First-principles data

K₂ErTmTe₄ (#10); r²SCAN+rVV10; energy of formation: -1.6 eV/atom
CaV₄O₈ (#8); r²SCAN+U; electrons per atom (filled shells, V 3d): 3.0; band centre from the valence band top (filled shells, V 3d): -3.32 eV; electrons per atom (filled shells, O 2p): 5.0; band centre from the valence band top (filled shells, O 2p): -4.53 eV
FeNi₃Al₄ (#123); r²SCAN; states at the Fermi level per eV per atom of its element (Fe 3d): 0.80; states at the Fermi level per eV per atom of its element (Ni 3d): 0.42; states at the Fermi level per eV per atom of its element (Al 3p): 0.20
Ca₂GaGe (#11); r²SCAN; unscreened plasma energy of free electrons: 2.59 eV; least unscreened plasma energy over polarisations: 1.58 eV; lowest plasmon: 12.73 eV; sunlight absorbed by an opaque piece: 57 %; daylight through a 10 nm film: 28 %; width of hyperbolic range: 0.22 eV